trigonal B$_{6}$P$_{2}$AsSb$_{3}$ (space group No. 156), Sb$_{\mathrm{i}}^{×}$ center, 48-atom cell, from the pure elements | r²SCAN | formation energy 7.30 eV
tetragonal Nb$_{2}$VAu$_{2}$ (space group No. 139), Nb$_{\mathrm{Au}}^{×}$ center, 25-atom cell, from the pure elements | AM05 (remark: doubtful: it includes the strain energy of another functional's geometry) | formation energy 0.99 eV
Fe4PdNi7 (space group P-1), neutral Ni vacancy (site 1 of 4), 24-atom cell, from the pure elements | r2SCAN+rVV10 (remark: doubtful: it includes the strain energy of another functional's geometry) | formation energy 1.68 eV
monoclinic PbSn$_{2}$S$_{2}$Se (space group No. 4), Pb$_{\mathrm{Se}}^{×}$ center, 24-atom cell, from the pure elements | SevenNet-l3i5 (machine-learned potential) | formation energy 2.27 eV